Calculated properties

| Compound | Symmetry | Theory | Result |
|---|---|---|---|
| In1 N1 Sn2 | R-3m, no. 166 | MACE-MPA-0 (machine-learned potential) | G_VRH 12.80 GPa; E_Hill 35.16 GPa; C11 73.86 GPa; C12 43.00 GPa; C13 29.07 GPa; C33 70.34 GPa |
| Hf3 N1 | R-3c, no. 167 | PET-MAD-S 1.6 (machine-learned potential) | G_VRH 94.84 GPa; E_Hill 233.0 GPa; C11 256.1 GPa; C12 87.44 GPa; C13 75.17 GPa; C33 299.9 GPa |
| As1 Ga2 In1 P2 | I-4m2, no. 119 | PET-OMat-S (machine-learned potential) | G_VRH 36.58 GPa; E_Hill 92.28 GPa; C11 120.9 GPa; C12 25.03 GPa; C13 47.30 GPa; C33 98.44 GPa |
| Nb1 Ru2 | I4/mmm, no. 139 | PET-OMat-S (machine-learned potential) | G_VRH 69.39 GPa; E_Hill 189.4 GPa; C11 408.5 GPa; C12 106.1 GPa; C13 187.1 GPa; C33 320.9 GPa |
| Ca1 Mg1 Rb2 Sb2 | P-4m2, no. 115 | PET-OMat-S (machine-learned potential) | G_VRH 11.45 GPa; E_Hill 28.61 GPa; C11 39.40 GPa; C12 8.59 GPa; C13 11.97 GPa; C33 28.52 GPa |
| Au1 Ba2 P1 | R3m, no. 160 | PET-OMAD-S (machine-learned potential) | G_VRH 12.04 GPa; E_Hill 31.59 GPa; C11 43.29 GPa; C12 22.63 GPa; C13 20.42 GPa; C33 38.37 GPa |
| ordered In0.75Al0.25As0.5Sb0.5 | Cmm2, no. 35 | SevenNet-l3i5 (machine-learned potential) | G_VRH 18.04 GPa; E_Hill 47.76 GPa; Hill-averaged Poisson ratio 0.324; empirically estimated Vickers hardness 2.724 GPa; polycrystalline longitudinal sound velocity 3.690 km/s; aggregate shear-wave velocity VS 1.883 km/s |
| B2 Ba1 Hf1 O6 | R-3, no. 148 | DFT-PBEsol | G_VRH 40.43 GPa; E_Hill 106.7 GPa; C11 245.1 GPa; C12 76.34 GPa; C13 69.59 GPa |